Calculated properties

| Crystal | Symmetry | Theory | Result |
|---|---|---|---|
| Sc5Ge2Se2 | Cmce | r²SCAN | ħω_p 1.93 eV; rms electron group velocity at E_F 2.19 ×10⁵ m/s; ρ_0λ product 31.9 ×10⁻¹⁶ Ω m²; smallest principal plasma frequency 1.85 eV; Drude plasma energy (maximum over directions) 2.03 eV; resistivity–mean free path product along the best axis 28.8 ×10⁻¹⁶ Ω m² |
| cubic Rh5IrS8 | F-43m, no. 216 | r²SCAN | ħω_p 3.03 eV; rms electron group velocity at E_F 3.72 ×10⁵ m/s; ρ_0λ product 22.1 ×10⁻¹⁶ Ω m² |
| tetragonal Zr4NiIr | I422, no. 97 | r²SCAN | ħω_p 3.08 eV; rms electron group velocity at E_F 2.45 ×10⁵ m/s; ρ_0λ product 13.7 ×10⁻¹⁶ Ω m²; smallest principal plasma frequency 2.86 eV; Drude plasma energy (maximum over directions) 3.19 eV; resistivity–mean free path product along the best axis 12.7 ×10⁻¹⁶ Ω m² |
| monoclinic Sr3Au8In3 | C2/m, no. 12 | r²SCAN | ħω_p 3.98 eV; rms electron group velocity at E_F 5.87 ×10⁵ m/s; ρ_0λ product 20.0 ×10⁻¹⁶ Ω m²; smallest principal plasma frequency 3.27 eV; Drude plasma energy (maximum over directions) 4.95 eV; resistivity–mean free path product along the best axis 12.8 ×10⁻¹⁶ Ω m² |
| rhombohedral PuAl3 | R-3m, no. 166 | r²SCAN | ħω_p 1.19 eV; rms electron group velocity at E_F 1.20 ×10⁵ m/s; ρ_0λ product 48.2 ×10⁻¹⁶ Ω m²; smallest principal plasma frequency 1.13 eV; Drude plasma energy (maximum over directions) 1.31 eV; resistivity–mean free path product along the best axis 44.9 ×10⁻¹⁶ Ω m² |
| tetragonal LaPd2Al4Si | P4/nmm, no. 129 | r²SCAN | ħω_p 4.49 eV; rms electron group velocity at E_F 6.25 ×10⁵ m/s; ρ_0λ product 16.1 ×10⁻¹⁶ Ω m²; smallest principal plasma frequency 2.93 eV; Drude plasma energy (maximum over directions) 5.09 eV; resistivity–mean free path product along the best axis 12.7 ×10⁻¹⁶ Ω m² |
| KFeCrS3 | P21/m | r²SCAN | ħω_p 0.43 eV; rms electron group velocity at E_F 1.04 ×10⁵ m/s; ρ_0λ product 310 ×10⁻¹⁶ Ω m²; smallest principal plasma frequency 0.26 eV; Drude plasma energy (maximum over directions) 0.59 eV; resistivity–mean free path product along the best axis 185 ×10⁻¹⁶ Ω m² |
| rhombohedral Fe2(PO4)3 | R-3c, no. 167 | r2SCAN+U | ħω_p 0.25 eV; rms electron group velocity at E_F 0.67 ×10⁵ m/s; ρ_0λ product 569 ×10⁻¹⁶ Ω m²; smallest principal plasma frequency 0.24 eV; Drude plasma energy (maximum over directions) 0.26 eV; resistivity–mean free path product along the best axis 558 ×10⁻¹⁶ Ω m² |
| TiTaMnFe | F-43m | r²SCAN | ħω_p 3.52 eV; rms electron group velocity at E_F 5.20 ×10⁵ m/s; ρ_0λ product 22.0 ×10⁻¹⁶ Ω m² |
| YScIn | I4mm | r²SCAN | ħω_p 3.01 eV; rms electron group velocity at E_F 4.25 ×10⁵ m/s; ρ_0λ product 24.7 ×10⁻¹⁶ Ω m²; smallest principal plasma frequency 0.96 eV; Drude plasma energy (maximum over directions) 3.62 eV; resistivity–mean free path product along the best axis 17.2 ×10⁻¹⁶ Ω m² |
| La2Pt12Ga7 | P-6 | r²SCAN | ħω_p 2.54 eV; rms electron group velocity at E_F 3.53 ×10⁵ m/s; ρ_0λ product 29.7 ×10⁻¹⁶ Ω m²; smallest principal plasma frequency 2.07 eV; Drude plasma energy (maximum over directions) 3.29 eV; resistivity–mean free path product along the best axis 19.3 ×10⁻¹⁶ Ω m² |
| Hf2ZrZn | P4mm | r²SCAN | ħω_p 4.03 eV; rms electron group velocity at E_F 3.82 ×10⁵ m/s; ρ_0λ product 12.7 ×10⁻¹⁶ Ω m²; smallest principal plasma frequency 2.89 eV; Drude plasma energy (maximum over directions) 4.49 eV; resistivity–mean free path product along the best axis 10.4 ×10⁻¹⁶ Ω m² |
| tetragonal MoNi9In2 | P4/mmm, no. 123 | r²SCAN | ħω_p 2.18 eV; rms electron group velocity at E_F 2.72 ×10⁵ m/s; ρ_0λ product 32.3 ×10⁻¹⁶ Ω m²; smallest principal plasma frequency 1.54 eV; Drude plasma energy (maximum over directions) 2.44 eV; resistivity–mean free path product along the best axis 25.9 ×10⁻¹⁶ Ω m² |
| Zr4SnGe | P4/mcc | r²SCAN | ħω_p 3.10 eV; rms electron group velocity at E_F 4.07 ×10⁵ m/s; ρ_0λ product 22.8 ×10⁻¹⁶ Ω m²; smallest principal plasma frequency 2.50 eV; Drude plasma energy (maximum over directions) 4.04 eV; resistivity–mean free path product along the best axis 14.6 ×10⁻¹⁶ Ω m² |
| EuSn(PO4)2 | C2/m | r²SCAN | ħω_p 0.45 eV; rms electron group velocity at E_F 1.21 ×10⁵ m/s; ρ_0λ product 539 ×10⁻¹⁶ Ω m²; smallest principal plasma frequency 0.40 eV; Drude plasma energy (maximum over directions) 0.52 eV; resistivity–mean free path product along the best axis 422 ×10⁻¹⁶ Ω m² |
| orthorhombic Ca2NiSi3 | Fmmm, no. 69 | r²SCAN | ħω_p 3.28 eV; rms electron group velocity at E_F 4.69 ×10⁵ m/s; ρ_0λ product 22.5 ×10⁻¹⁶ Ω m²; smallest principal plasma frequency 2.16 eV; Drude plasma energy (maximum over directions) 3.93 eV; resistivity–mean free path product along the best axis 16.2 ×10⁻¹⁶ Ω m² |